DFT results

Task: estimate the r2SCAN+rVV10 result for NaMnAs [P4/nmm].
Answer: formation enthalpy -0.67 eV/atom

Task: estimate the r2SCAN+rVV10 result for Sr2RhGa [R3m].
Answer: shear modulus μ 9 GPa and modulus of elasticity 26 GPa